Computed values

According to r2SCAN meta-GGA, the (102) surface of In2GeTe [I-42d] has a surface energy γ of 0.49 J m⁻². According to r²SCAN+rVV10, the (111) surface of ZrZnAl2 [#123] has a surface energy γ of 1.90 J m⁻². At the r2SCAN meta-GGA level, the (041) surface of Zn16AsSe15 [Cm] shows a surface energy γ of 0.38 J m⁻². According to r²SCAN+U+rVV10, the (01-12) surface of Ni7SnO16 [P-3m1] (no spin) has a surface energy γ of 1.83 J m⁻². At the r2SCAN meta-GGA level, the (221) surface of WSi [P213] shows a surface energy γ of 2.57 J m⁻². At the r2SCAN meta-GGA level, the (210) surface of CaZn2Ga [Pnma] shows a surface energy γ of 0.93 J m⁻². At the r2SCAN meta-GGA level, the (110) surface of Sr3V5O12 [#230] shows a surface energy γ of 1.03 J m⁻². According to r2SCAN meta-GGA, the (310) surface of Ir4Al13 [#12] has a surface energy γ of 1.36 J m⁻². According to r²SCAN+rVV10, the (310) surface of Zr3Si2 [P4/mbm] has a surface energy γ of 2.36 J m⁻². According to r2SCAN meta-GGA, the (331) surface of Ti2MoIn [#225] has a surface energy γ of 2.11 J m⁻². At the r2SCAN meta-GGA level, the (100) surface of TiW2O8 [P2/c] shows a surface energy γ of 0.41 J m⁻². At the r2SCAN meta-GGA level, the (103) surface of ordered Cd0.5Zn0.5Te [#122] shows a surface energy γ of 0.42 J m⁻². According to r²SCAN+rVV10, the (110) surface of Hf2TcPd [Fm-3m] has a surface energy γ of 2.30 J m⁻². At the r2SCAN meta-GGA level, the (211) surface of Hf2NbGe2 [#127] shows a surface energy γ of 1.96 J m⁻². According to r2SCAN meta-GGA, the (101) surface of Ba2MnTe3 [Pnma] has a surface energy γ of 0.38 J m⁻². According to r2SCAN meta-GGA, the (100) surface of double perovskite Ba2CaIrO6 (remark: may be polar) has a surface energy γ of 1.15 J m⁻². According to r²SCAN+rVV10, the (010) surface of Y6GaTe3Se2 [#12] has a surface energy γ of 0.97 J m⁻². According to r2SCAN meta-GGA, the (0001) surface of La2O [#166] has a surface energy γ of 0.62 J m⁻². According to r2SCAN meta-GGA, the (102) surface of CaNi2Ge2 [#139] (spin polarization neglected) has a surface energy γ of 1.19 J m⁻². According to r2SCAN meta-GGA, the (111) surface of Ba4Ag4Si2Te9 [#55] (remark: perhaps lowered by a distortion) has a surface energy γ of 0.37 J m⁻². According to r²SCAN+rVV10, the (130) surface of TlPb3Se4 [#65] has a surface energy γ of 0.43 J m⁻². At the r2SCAN meta-GGA level, the (100) surface of Ba8Ta7ReO16N8 [P4mm] shows a surface energy γ of 1.28 J m⁻². According to r2SCAN meta-GGA, the (0001) surface of ZnMnO3 [R-3] has a surface energy γ of 0.65 J m⁻². At the r2SCAN meta-GGA level, the (112) surface of La3Tb [#139] shows a surface energy γ of 0.80 J m⁻². At the r²SCAN+rVV10 level, the (011) surface of LaCuTeS [P21/c] shows a surface energy γ of 0.74 J m⁻². According to r²SCAN+rVV10, the (01-11) surface of ordered Mg0.2Zn0.8Te [#156] has a surface energy γ of 0.46 J m⁻². At the r²SCAN+rVV10 level, the (11-20) surface of CdAl5 [#191] (remark: perhaps lowered by a distortion) shows a surface energy γ of 0.57 J m⁻². According to r2SCAN meta-GGA, the (103) surface of ScCo2Si2 [#139] (spin polarization neglected) has a surface energy γ of 2.06 J m⁻². At the r²SCAN+rVV10 level, the (11-20) surface of P4O9 [R-3c] shows a surface energy γ of 0.24 J m⁻². At the r²SCAN+rVV10 level, the (20-21) surface of ordered Sc1.5Ga0.5N [#194] shows a surface energy γ of 1.71 J m⁻². According to r2SCAN meta-GGA, the (111) surface of BaSe3 (barium triselenide) [#113] has a surface energy γ of 0.35 J m⁻². At the rev-vdW-DF2 level, the (10-2) surface of TiTe3 (titanium tritelluride) [#11] shows a surface energy γ of 0.29 J m⁻².